Computed values

- ZnSiAsP (I212121): strained cells' levels (r2SCAN, without spin-orbit coupling) electron DP constant 1.8 eV
- ScInS3 (Cmc2_1): strained cells' levels (r2SCAN, without spin-orbit coupling) electron DP constant 1.3 eV
- Ag2MgSiS4 (I-42m): strained cells' levels (r2SCAN, without spin-orbit coupling) electron DP constant 4.7 eV
- CsAg(SeO4)2 (C2/m): strained cells' levels (r2SCAN, without spin-orbit coupling) electron DP constant 1.4 eV
- AuScS2 (R-3m): strained cells' levels (r2SCAN, without spin-orbit coupling) electron DP constant 2.4 eV
- PbLa2Te4 (I-42d): strained cells' levels (r2SCAN, without spin-orbit coupling) electron DP constant 0.8 eV
- MgCdTe2 (I-42d), temperature: 600, bands: hse06, carriers: electrons, doping: 19: strained cells' levels (r2SCAN, without spin-orbit coupling) electron DP constant 4.2 eV
- GaS2 (P-1), temperature: 900, bands: hse06, carriers: electrons, doping: 19: strained cells' levels (r2SCAN, without spin-orbit coupling) electron DP constant 3.3 eV
- Zn2SnGeP4 (I-4): strained cells' levels (r2SCAN, without spin-orbit coupling) electron DP constant 3.4 eV
- SiBrCl2 (C2/m): strained cells' levels (r2SCAN, without spin-orbit coupling) electron DP constant 0.8 eV
- InSbTe3 (R3m): strained cells' levels (r2SCAN, without spin-orbit coupling) electron DP constant 1.5 eV
- rock salt yttrium(III) nitride (Fm-3m): strained cells' levels (r2SCAN, without spin-orbit coupling) electron DP constant 5.2 eV